Computed values

When Ga6GdNa (P4/mmm) (-4.5% biaxial strain parallel to (110)) is calculated with DFT (PBE), the electronic density of states near the Fermi level (within about 0.2 eV) is 0.452 states/eV per atom, the spin polarisation near the Fermi level is -7.07 %, the highest spin moment of any atom is 6.794 μ_B, the strain energy E_s is 24.87 meV atom⁻¹ and the average in-plane normal stress (+ tensile, − compressive) is -4.771 GPa. We ran DFT (PBEsol) on Pd2Pt2GeSi3 (Pm) and found that its ΔE_f is -0.61 eV atom⁻¹. We ran DFT (PBEsol) on SnPbBa2O6 (P4/mmm) (-1% biaxial strain parallel to (001)) (remark: doubtful) and found that its electronic density of states near the Fermi level (within about 0.2 eV) is 0.037 states/eV per atom. When half-Heusler AuLiSb is calculated with DFT (r2SCAN), the cell parameter a is 6.370 Å, the mass per unit volume is 8.368 g cm⁻³ and the mean NN distance is 2.758 Å. In experiments on it, a = 6.328 Å (ordered ternary Zintl phase, fcc).